Calculations on Sc5Si2Sb (No. 69) with DFT (LDA) yield a density of states N(E) averaged over approximately E_F ± 0.4 eV of 1.220 states/eV per atom.

Calculations on K substituting for La in monoclinic LaTaO4 (P21/c) (1 in 4) with HISS (remark: doubtful) yield a computed widest DOS gap near the Fermi level E_F of 2.831 eV.

Calculations on a neutral O vacancy in Zr5Ge3O (P63/mcm) (36-atom cell, from the pure elements) with SevenNet-0 (machine-learned potential) yield a ΔE_f of 4.97 eV.

With DFT (r2SCAN), we obtain for a neutral Al vacancy in InGa2AlSb4 (P-42m) (32-atom cell, from the pure elements) a ΔE_f of 2.66 eV.

With MS0, we obtain for a Li-for-In substitution in wurtzite InN (No. 186) (site fraction 1/18) (remark: doubtful: it includes the strain energy of another functional's geometry) a substitution energy of 2.66 eV.

With hybrid DFT (HSE06), we obtain for TiNbWCo9 (No. 38) a density of states N(E) averaged over approximately E_F ± 0.4 eV of 0.369 states/eV per atom.

With DFT (LDA), we obtain for Y2STeSe (No. 8) (remark: doubtful: it includes the strain energy of another functional's geometry) an energy relative to the composition-weighted average of Y2SSe2 and Y2STe2 in their R3m forms of 13.82 meV/atom.

With WC, we obtain for Ag substituting for Rh (site 1 of 3) in La2Rh4Ge3Si (P-4m2) (1 in 16) (remark: doubtful: it includes the strain energy of another functional's geometry) a substitution energy of 1.44 eV.

With DFT (PBEsol), we obtain for Ni3Cu3S8 (R-3m) a density of states N(E) averaged over approximately E_F ± 0.4 eV of 0.646 states/eV per atom.

With HISS, we obtain for a (100) film of Zn2InAl2 (about 10 Å thick (on the ordered crystal's own axes), with Sn for the outermost In) (remark: doubtful) a density of states N(E) averaged over approximately E_F ± 0.2 eV of 0.357 states/eV per atom.

With DFT (PBEsol), we obtain for Ti3MoRh (No. 63) a Debye characteristic temperature from elastic data of 425.2 K.

With hybrid DFT (HSE06), we obtain for a neutral O interstitial in CsCaSbCl6 (P312) (27-atom cell) a greatest distance moved by any host atom of 1.314 angstrom.

Calculations on a neutral Ni vacancy (site 3 of 3) in La2Ni4GaSi3 (No. 115) (30-atom simulation cell, with respect to the elemental phases) with DFT (PBEsol) yield a ΔE_f of 1.52 eV.

With hybrid DFT (HSE06), we obtain for the (110) surface of Heusler NbCo2Al (Fm-3m) (6.3 Å film) (remark: doubtful: it includes the strain energy of another functional's geometry) a surface energy per unit area of 2.78 J/m^2.

Calculations on Ga4GeSb2Te(100) surface (No. 121) (15.1 Å thick film) with r2SCAN+SOC (remark: doubtful: it includes the strain energy of another functional's geometry) yield a surface energy per unit area of 0.81 J/m^2.

Calculations on a neutral Sn vacancy in Zr4AuSnC2 (No. 187) (32-atom simulation cell, with respect to the elemental phases) with r2SCAN+SOC (remark: doubtful: it includes the strain energy of another functional's geometry) yield a ΔE_f of 2.65 eV.

Calculations on MgNb3O8 (No. 8) with vdW-DF-C09 (remark: doubtful: it includes the strain energy of another functional's geometry) yield a heat of formation of -2.87 eV atom⁻¹.

Calculations on PtNi2(010) surface (No. 12) (3.7 Å thick film) with hybrid DFT (HSE06) (remark: doubtful) yield a WF of 4.96 eV.

Calculations on a neutral Rh vacancy (next to 12 Rh) in FeRh4 (I4/mmm) (25-atom cell) with HSEsol (remark: not the ground state) yield a maximum spin magnetic moment on a single atom of 3.611 Bohr magnetons.

Calculations on Au6Sn2Bi3Sb (No. 38) with DFT (r2SCAN) yield a bulk modulus K of 78 GPa.

With DFT (r2SCAN), we obtain for LaNiCu2 (No. 2) a cell volume per atom of 17.0 Å³ per atom.

With DD-RSH-CAM, we obtain for Se substituting for Mg (6-fold site) in Mg3Nb6O11 (P-3m1) (1 in 6) (remark: doubtful: a hybrid seldom loses a moment, so this one has probably kept a false state from its start) a computed widest DOS gap near the Fermi level E_F of 1.224 eV, a computed electronic gap between occupied and empty levels of 0.000 eV, a net spin magnetic moment per cell of 0.000 Bohr magnetons and a maximum spin magnetic moment on a single atom of 0.000 Bohr magnetons.

With PBEsol+DMFT, we obtain for a Mn-for-Cr substitution in CrAl3 (No. 139) (site fraction 1/8) a largest long-lived d-shell local moment in the paramagnetic state of 1.998 Bohr magnetons and a maximum instantaneous local moment of a d shell of 2.562 Bohr magnetons.

Calculations on TaCoNiAl(110) surface (No. 216) (8.3 Å thick film) with SevenNet-l3i5 (machine-learned potential) yield a surface energy per unit area of 1.67 J/m^2.

With DFT (r2SCAN), we obtain for a Pt-for-Co substitution in L21 TiCo2Al (site fraction 1/16) a lattice constant a of 5.837 angstrom, a mean distance between the dopant and its 8 nearest neighbours of 2.594 angstrom and a volumetric strain based on volume per atom of 1.953 %.

With DFT (PBEsol), we obtain for B4PAs2Sb (No. 160) (remark: without LO-TO splitting) a highest-frequency Γ mode without LO–TO splitting of 781 cm^-1.

Calculations on Y2ScAu2 (P4/mbm) with PET-OMAD-S (machine-learned potential) yield a Hill shear modulus of 14.64 GPa, a Hill Young's modulus E_H of 41.38 GPa, a single-crystal elastic constant C11 of 88.01 GPa, a single-crystal elastic constant C12 of 83.22 GPa, a single-crystal elastic constant C13 of 69.61 GPa and a single-crystal elastic constant C33 of 96.46 GPa.

In the lab, bulk HfN (Fm-3m) shows a band gap of 0 eV (a metal, no gap). With DFT (r2SCAN), we obtain for HfN(11-20) surface (No. 194) (4.7 Å thick film) a computed E_gap of 0.00 eV.

Calculations on Fe2Pt2Ni5(001) surface (No. 12) (12.5 Å thick film) with r2SCAN+rVV10 yield a density of states N(E) averaged over approximately E_F ± 0.2 eV of 0.853 states/eV per atom, a spin polarization P close to the Fermi level of -65.83 % and a maximum spin magnetic moment on a single atom of 3.291 Bohr magnetons.

With PET-MAD-S 1.6 (machine-learned potential), we obtain for ordered AlP0.2Sb0.4As0.4 (No. 8) a bulk modulus K of 61 GPa.

Calculations on ordered Mg0.5Hg0.5Se0.25Te0.75 (No. 6) with hybrid DFT (HSE06) yield a m_e* of 0.12 m_e.

Calculations on ordered Hf0.5Zr0.5Pt6Ag (No. 139) with DFT (LDA) (remark: doubtful: it includes the strain energy of another functional's geometry) yield an energy relative to the composition-weighted average of HfPt6Ag and ZrPt6Ag in their Cmmm forms of -0.023 meV/atom.